Simulation summary

## Hg2Cd2Se3Te (Pm, monoclinic), neutral tellurium monovacancy, 32-atom simulation cell
HSE03 results
computed max. energy gap near E_F: 1.257 eV
computed energy gap between occupied and unoccupied states: 1.257 eV

## rock-salt GaN (Fm-3m, cubic), neutral gallium monovacancy, 32-atom simulation cell
DFT-HSE06 results
computed max. energy gap near E_F: 0.934 eV
computed energy gap between occupied and unoccupied states: 0.000 eV
net μ_spin per cell: 2.999 μ_B
largest atomic spin magnetic moment: 0.216 μ_B
lab value: undoped GaN (P63mc): band gap 3.45 eV (298 K, direct)

## AlInPAs (R3m, rhombohedral)
HSE06@PBE results
computed max. energy gap near E_F: 1.980 eV
computed energy gap between occupied and unoccupied states: 1.980 eV

## calcite-type MnCO3, neutral carbon monovacancy, 40-atom simulation cell
DFT-PBE results
computed max. energy gap near E_F: 0.700 eV
computed energy gap between occupied and unoccupied states: 0.000 eV

## Ge4SSe2Te (Pm, monoclinic)
DFT (LDA) results
computed max. energy gap near E_F: 0.622 eV
computed energy gap between occupied and unoccupied states: 0.622 eV

## TiZrHf2O8 (P-42m, tetragonal)
DFT-HSE06 results
computed max. energy gap near E_F: 5.135 eV
computed energy gap between occupied and unoccupied states: 5.135 eV

## Li2PdO2 (Immm), N substituting for O, 10% N
r²SCAN0 results
computed max. energy gap near E_F: 3.362 eV
computed energy gap between occupied and unoccupied states: 3.362 eV
net μ_spin per cell: 1 μ_B
largest atomic spin magnetic moment: 0.555 μ_B

## rhombohedral Al4C3 (R-3m, rhombohedral), neutral aluminum monovacancy (site 2 of 2), 28-atom simulation cell
HSE03 results
computed max. energy gap near E_F: 2.059 eV
computed energy gap between occupied and unoccupied states: 0.000 eV
lab value: undoped Al4C3 (R-3m): band gap 3.0 eV (approximate value)

## SiCO4 (P21, monoclinic), carbon-site boron, site fraction 1/4
DFT-HSE06 results
computed max. energy gap near E_F: 7.306 eV
computed energy gap between occupied and unoccupied states: 0.574 eV
net μ_spin per cell: 1 μ_B
largest atomic spin magnetic moment: 0.361 μ_B

## AlGaO3, two-dimensional structure
r²SCAN+rVV10 results
computed max. energy gap near E_F: 1.958 eV
computed energy gap between occupied and unoccupied states: 1.958 eV

## Ga6P5As (Cm, monoclinic), neutral gallium monovacancy (site 6 of 6), 36-atom simulation cell
HSE03 results
remark: doubtful: the step to a band edge, which was taken from another method's bands, may not hold here
computed max. energy gap near E_F: 0.365 eV
computed energy gap between occupied and unoccupied states: 0.000 eV

## ZnMg3O4 (Pm-3m, cubic), magnesium-site bismuth, 16.7% Bi doping
DFT-r2SCAN results
computed max. energy gap near E_F: 2.143 eV
computed energy gap between occupied and unoccupied states: 0.000 eV